Calculated properties

amorphous SiO2 with 4.1 Si-CH3 per nm², one impact of a neutral 15 eV Ar atom, incident along the normal, aimed at a point 0.1 Å from the middle of the widest gap between the top atoms, on a line that passes 1.83 Å from O 1.7 Å below the top and 1.53 Å from O 2.5 Å below the top, slab at 0 K, depths below the host's highest atom, negative above it by r2SCAN molecular dynamics (remark: one trajectory, not a mean; a learned potential made the glass) → distance from the projectile to its nearest atom (at 52.3 fs) 1.97 Å, distance from the projectile to its nearest atom (at 56.8 fs) 1.92 Å, distance from the projectile to its nearest atom (at 107.8 fs) 2.73 Å, distance from the projectile to its nearest atom (at 175.3 fs) 2.87 Å, distance from the projectile to its nearest atom (at 296.8 fs) 2.87 Å, distance from the projectile to its nearest atom (at 392.8 fs) 3.36 Å
Si(100)-(2×1), with one H on each dimer atom, one impact of a neutral 5 eV H atom, incident along the normal, on a line that passes 1.92 Å from Si 1.2 Å below the top and 0.14 Å from Si 2.5 Å below the top, slab at 0 K, depths below the host's highest atom, negative above it by r2SCAN molecular dynamics (remark: one trajectory, not a mean) → distance from the projectile to its nearest atom (at 12.9 fs) 1.02 Å, distance from the projectile to its nearest atom (at 13.2 fs) 1.01 Å, distance from the projectile to its nearest atom (at 18 fs) 1.74 Å, distance from the projectile to its nearest atom (at 24.4 fs) 1.46 Å, distance from the projectile to its nearest atom (at 31.1 fs) 1.86 Å, distance from the projectile to its nearest atom (at 35.6 fs) 2.91 Å
hydroxylated monoclinic HfO2(-111) with 2.3 singly coordinated and 2.3 bridging OH per nm², after OH-for-Cl exchange at 4.6 per nm², one impact of a neutral 25 eV Ar atom, incident along the normal, on a line that passes 0.71 Å from Cl 1.5 Å above the top and 0.86 Å from Hf 0.8 Å below the top, slab at 0 K, depths below the host's highest atom, negative above it by r2SCAN molecular dynamics (remark: one trajectory, not a mean) → distance from the projectile to its nearest atom (at 1.2 fs) 3.69 Å, distance from the projectile to its nearest atom (at 7.1 fs) 3.06 Å, distance from the projectile to its nearest atom (at 13 fs) 2.44 Å, distance from the projectile to its nearest atom (at 19 fs) 1.91 Å, distance from the projectile to its nearest atom (at 24.2 fs) 1.71 Å, distance from the projectile to its nearest atom (at 27.2 fs) 1.76 Å
reconstructed clean β-Si3N4(0001), one impact of a neutral 25 eV Ar atom, incident along the normal, aimed at a point 0.1 Å from the highest Si atom, on a line that passes 0.10 Å from Si 0.6 Å below the top and 1.66 Å from N at the top, slab at 0 K, depths below the host's highest atom, negative above it by r2SCAN molecular dynamics (remark: one trajectory, not a mean) → distance from the projectile to its nearest atom (at 1.2 fs) 3.58 Å, distance from the projectile to its nearest atom (at 7.1 fs) 3.02 Å, distance from the projectile to its nearest atom (at 13 fs) 2.49 Å, distance from the projectile to its nearest atom (at 19.2 fs) 1.85 Å, distance from the projectile to its nearest atom (at 25.2 fs) 1.49 Å, distance from the projectile to its nearest atom (at 31.8 fs) 1.82 Å